- AlH(acac)* on Mo(110), acac: acetylacetonate: rev-vdW-DF2 (remark: some starts fell apart, so it may be short-lived) shortest Al-Mo distance (adsorbate Al, surface Mo) 2.81 Å, shortest C-Mo distance (adsorbate C, surface Mo) 2.26 Å, shortest H-Mo distance (adsorbate H, surface Mo) 2.03 Å, shortest O-Mo distance (adsorbate O, surface Mo) 2.14 Å, d(C–H) in the adsorbate 1.16 Å, d_max(C-C) within the adsorbate 1.51 Å